Task: estimate the DFT-PBE result for monoclinic TiNbMo2 (space group C2/m).
Answer: average distance between Nb and its 14 nearest neighbours 2.956 Å